formula & symmetry & system & method & remark & result \\
\hline
BPbSc3 & Pm-3m, no. 221 & electrons & r2SCAN + SOC & The undoped crystal's own electrons and holes change the coefficient by 10 μV/K or more up to 10²¹ per cm³ at 300 K, up to 10²¹ at 600 K and up to 10²¹ at 900 K, and the second set's often at heavier doping and lower temperature too. Those values, of which some even have their sign reversed, hang on the overlap, and on giving electrons and holes the same relaxation time. r2SCAN can close a real gap. HSE06 gives these bands no gap & thermopower S with 1e+18 carriers/cm³ at 600 K 39 uV/K; thermopower S with 1e+19 carriers/cm³ at 600 K 39 uV/K; thermopower S with 1e+20 carriers/cm³ at 600 K 34 uV/K; thermopower S with 1e+21 carriers/cm³ at 600 K -27 uV/K \\
AsAuS & Pca21, no. 29 & electrons & HSE06 + SOC & - & thermopower S with 1e+18 carriers/cm³ at 600 K -538 uV/K; thermopower S with 1e+19 carriers/cm³ at 600 K -343 uV/K; thermopower S with 1e+20 carriers/cm³ at 600 K -171 uV/K; thermopower S with 1e+21 carriers/cm³ at 600 K -67 uV/K \\
MgAl2S4 (magnesium thioaluminate) & R-3m, no. 166 & electrons & HSE06 + SOC & - & thermopower S with 1e+18 carriers/cm³ at 600 K -655 uV/K; thermopower S with 1e+19 carriers/cm³ at 600 K -458 uV/K; thermopower S with 1e+20 carriers/cm³ at 600 K -267 uV/K; thermopower S with 1e+21 carriers/cm³ at 600 K -106 uV/K \\
MgZrO3 & R-3 & holes & HSE06 + SOC & - & thermopower S with 1e+18 carriers/cm³ at 600 K 869 uV/K; thermopower S with 1e+19 carriers/cm³ at 600 K 670 uV/K; thermopower S with 1e+20 carriers/cm³ at 600 K 472 uV/K; thermopower S with 1e+21 carriers/cm³ at 600 K 273 uV/K \\
spinel Al2HgSe4 & - & electrons & HSE06 + SOC & - & thermopower S with 1e+18 carriers/cm³ at 600 K -269 uV/K; thermopower S with 1e+19 carriers/cm³ at 600 K -108 uV/K \\
GeS2 (germanium disulfide) & P42/nmc, no. 137 & electrons & r2SCAN + SOC & - & thermopower S with 1e+18 carriers/cm³ at 600 K -424 uV/K; thermopower S with 1e+19 carriers/cm³ at 600 K -238 uV/K; thermopower S with 1e+20 carriers/cm³ at 600 K -138 uV/K; thermopower S with 1e+21 carriers/cm³ at 600 K -97 uV/K \\
Cu2HfTe3 & C2/m & electrons & HSE06 + SOC & - & thermopower S with 1e+18 carriers/cm³ at 600 K -188 uV/K; thermopower S with 1e+19 carriers/cm³ at 600 K -378 uV/K; thermopower S with 1e+20 carriers/cm³ at 600 K -196 uV/K; thermopower S with 1e+21 carriers/cm³ at 600 K -43 uV/K \\
CaGeSe2 & Pm, no. 6 & electrons & HSE06 + SOC & - & thermopower S with 1e+18 carriers/cm³ at 600 K -470 uV/K; thermopower S with 1e+19 carriers/cm³ at 600 K -277 uV/K; thermopower S with 1e+20 carriers/cm³ at 600 K -116 uV/K \\
As2Se2Te & R-3m, no. 166 & holes & r2SCAN + SOC & The undoped crystal's own electrons and holes change the coefficient by 10 μV/K or more up to 10¹⁹ per cm³ at 600 K and up to 10²⁰ at 900 K, and the second set's often at heavier doping and lower temperature too. Those values, of which some even have their sign reversed, hang on the gap, and on giving electrons and holes the same relaxation time. r2SCAN usually makes a gap too narrow. HSE06 gives these bands a gap of 0.52 eV & thermopower S with 1e+18 carriers/cm³ at 600 K -84 uV/K; thermopower S with 1e+19 carriers/cm³ at 600 K 309 uV/K; thermopower S with 1e+20 carriers/cm³ at 600 K 248 uV/K; thermopower S with 1e+21 carriers/cm³ at 600 K 102 uV/K \\
Ca5S6Sn & C2/m, no. 12 & electrons & HSE06 + SOC & - & thermopower S with 1e+18 carriers/cm³ at 600 K -593 uV/K; thermopower S with 1e+19 carriers/cm³ at 600 K -395 uV/K; thermopower S with 1e+20 carriers/cm³ at 600 K -205 uV/K; thermopower S with 1e+21 carriers/cm³ at 600 K -57 uV/K \\
CdSeTeZn & Cc, no. 9 & electrons & r2SCAN + SOC & - & thermopower S with 1e+18 carriers/cm³ at 600 K -300 uV/K; thermopower S with 1e+19 carriers/cm³ at 600 K -129 uV/K \\
Ba3Ga2N4 & Pnna, no. 52 & holes & r2SCAN + SOC & - & thermopower S with 1e+18 carriers/cm³ at 600 K 760 uV/K; thermopower S with 1e+19 carriers/cm³ at 600 K 561 uV/K; thermopower S with 1e+20 carriers/cm³ at 600 K 364 uV/K; thermopower S with 1e+21 carriers/cm³ at 600 K 172 uV/K \\